Computed values

single bismuth atom on the (100) face of gold; r²SCAN+rVV10; distance to the nearest Au atom (at its lowest site) 2.78 Å; height above the clean surface's outermost atom (at its lowest site) 1.79 Å; Bader charge (at its lowest site) 0.58 e; magnitude of its Hirshfeld spin moment (at its lowest site) 0.00 μB